First-principles data

When the (221) twin boundary of NiSi with the MnP structure is calculated with r2SCAN (remark: a lower structure may exist), the shortest Ni–Ni interatomic distance is 2.48 Å, the shortest Ni–Si interatomic distance is 2.19 Å and the shortest Si–Si interatomic distance is 2.30 Å.

When Ni occupying the Al sublattice at the Σ9 (221)[1-10] symmetric tilt boundary of CsCl-structured NiAl (areal solute density 1.35 atoms/nm²) is calculated with r2SCAN (remark: a lower structure may exist), the shortest Ni–Ni interatomic distance is 2.35 Å, the shortest Ni–Al interatomic distance is 2.40 Å, the Q_Bader of solute Ni is -0.62 e and the increase in normal expansion over the pure, solute-free grain boundary is -0.05 Å.

When Ni3N (space group #182) is calculated with rev-vdW-DF2, the minimum Ni-Ni distance is 2.619 Å and the minimum N-Ni distance is 1.875 Å.